With HSE06, we obtain for La4Sc2O9 [Cm] (remark: doubtful: the cell and its end members may not have kept one structure) a mixing enthalpy with respect to C2/m Sc2O3 and C2/m La2O3 of 51.63 meV/atom.